Computed values

Al(N(CH3)2)(CH3O) adsorbed on Al-terminated Al3Ta(110) | rev-vdW-DF2 (remark: this method missed its lab check) | E_f [Al(s)/CH4(g)/NH3(g)/H2O(g)/H2(g) references]: 0.26 eV
TiCpCl2 adsorbed on Al-terminated Al3Ti(110) | rev-vdW-DF2 (remark: this method missed its lab check) | reaction energy to form it from solid titanium and gaseous CH4, HCl and H2: 0.77 eV
cyclo[CH(Si)CHCHCHCH] adsorbed on Mo/Si-terminated tetragonal MoSi2(110) | optB88-vdW//rev-vdW-DF2 (remark: the same calculation in rev-vdW-DF2 missed its lab check) | formation energy taking SiH4(g), CH4(g) and H2(g) as reference states: 4.76 eV
CH3CNHC_ads on ruthenium (10-15) | rev-vdW-DF2 (remark: this method missed its lab check) | formation energy taking CH4(g), NH3(g) and H2(g) as reference states: 2.08 eV
Hf(HN(CH3)2)(N(CH3)2)(NH) adsorbed on Hf/N-terminated HfN(100) | optB88-vdW//rev-vdW-DF2 (remark: the same calculation in rev-vdW-DF2 missed its lab check; the program warned about an electronic state) | reaction energy to form it from solid hafnium and gaseous CH4, NH3 and H2: -0.14 eV
F_O in amorphous In-Zn oxide (In:Zn = 5:1), at an O site originally bonded to In at 2.09 Å, In at 2.10 Å, In at 2.16 Å, Fermi level at the conduction band minimum, against ½F2 and ½O2 | hybrid DFT (HSE06) (remark: a learned potential made the glass; not checked against measurements; one site in one model; may include the glass's own relaxation; the ion has left its site, so it's more like an interstitial near a neutral vacancy) | defect formation energy, q = -1: 0.88 eV
F_O in amorphous Ga-Zn oxide (Ga:Zn = 1:5), at an O site originally bonded to Ga at 1.82 Å, Zn at 1.94 Å, Zn at 2.07 Å, Zn at 2.11 Å, Fermi level at the conduction band minimum, against ½F2 and ½O2 | HSE06 (relaxed in HSE06) (remark: a learned potential made the glass; not checked against measurements; one site in one model; the ion has left its site, so it's more like an interstitial near a neutral vacancy) | defect formation energy, q = -1: 0.52 eV
cyclic adsorbate cyclo[CH2CH2CH2CH2CH2CH] on a Mo(110) slab | r2SCAN+rVV10//rev-vdW-DF2 (remark: the same calculation in rev-vdW-DF2 missed its lab check) | E_form using CH4 gas and H2 gas as references: 3.97 eV
Al(CH3)3F adsorbed on Al-terminated RuAl(100) precovered with 16.7 F per nm², 1.07 nm² cell | RPBE//rev-vdW-DF2 (remark: the same calculation in rev-vdW-DF2 missed its lab check on clean surfaces; the surface itself rearranges; an adsorbed state may be short-lived; the search may have missed a lower arrangement of the layer) | reaction energy to form it from solid aluminum and gaseous CH4, HF and H2: 2.13 eV
nitrogen incorporated in place of oxygen in an amorphous InGaZnO4 network quenched at 270 kelvin per picosecond, at an O site originally bonded to Ga at 1.88 Å, In at 2.08 Å, Zn at 2.28 Å, In at 2.36 Å, Fermi level at the conduction band minimum, against ½N2 and ½O2 | DFT (r2SCAN) (remark: a learned potential made the glass; not checked against measurements, and a related check on crystals missed; one site in one model; includes a lasting rearrangement of the glass) | defect formation energy, q = +1: 5.76 eV
SiCl2SiCl3(ads) on TiSi2(021) (C49 structure, Si termination, a < c < b) | rev-vdW-DF2 (remark: this method missed its lab check) | formation energy taking HCl(g), SiH4(g) and H2(g) as reference states: -4.94 eV
Ti(N(CH3)2)2 adsorbed on N/Ti-terminated TiN(100) | rev-vdW-DF2 (remark: this method missed its lab check) | reaction energy to form it from solid titanium and gaseous CH4, NH3 and H2: 1.76 eV